r2SCAN+SOC predicts that the (100) surface of Y4AsTe3 (I4/mmm) (6.0 Å film) (remark: doubtful) has a density of states within about 0.2 eV of the Fermi level of 0.469 states/eV per atom. DFT-r2SCAN gives the (010) surface plane of Al5NP3As (Imm2) (3.8 Å film) an ionization potential of 5.64 eV. DFT-HSE06 gives the (010) surface plane of Ba2AuCu intermetallic (Amm2) (9.1 Å film) a work function of 2.65 eV. r2SCAN+D3(BJ) predicts that I_Te in ordered GaTe0.25Se0.75 (P21/m) (1 in 4) has a lattice constant a of 6.665 Å, a lattice constant b of 3.843 Å, a lattice constant c of 16.36 Å, a mean distance from the doped site to its 3 nearest neighbours of 2.793 Å and a change in volume per atom of 0.013 %. DFT-PBEsol gives V_Sc⁰ (next to 6 Ga, 2 In and 6 Sc) in Sc6InGa5 intermetallic (Immm) (24-atom cell, from the pure elements) a formation energy of 1.11 eV. DFT (LDA) predicts that a neutral Se-on-S antisite in a sheet of ZnPSeS2 (30-atom cell, from the pure elements) (remark: doubtful: it includes the strain energy of another functional's geometry) has a formation energy of 0.38 eV. DFT (LDA) predicts that a two-dimensional (2D) nanosheet of AlSiTe (R-3m) (1 layer) has an ionization potential of 5.00 eV. DFT-PBEsol gives BeCd4STe4 (Cm) a volume of 29.7 Å³ per atom. r2SCAN+SOC predicts that the (010) surface plane of SrZn2F6 (strontium zinc fluoride) (C2/m) (8.0 Å film) has a surface energy of 0.49 J/m². DFT-HSE06 gives La2YGa6 intermetallic (R-3m) a transverse speed of sound in a polycrystal of 3.048 km/s and an elastic Debye temperature of 351.8 K. MACE-MPA-0 (machine-learned potential) predicts that the (001) surface plane of Cr4SnS8 (chromium tin sulfide) (F-43m) (15.0 Å film) has a surface energy of 0.27 J/m². rMS-RPBEl gives the (100) surface plane of NdCo2B2 (neodymium cobalt boride) (I4/mmm) (3.5 Å film) a net magnetic moment of 1.28 μB per atom.